## Ru-on-Al substitutional defect at a CsCl-type RuAl Σ5 (210)[001] symmetric tilt CSL boundary, boundary loaded with 0.84 solute atoms per nm²
LDA results
remark: the functionals differ on the solute's moment
magnetic moment of the Ru impurity: 0.00 μB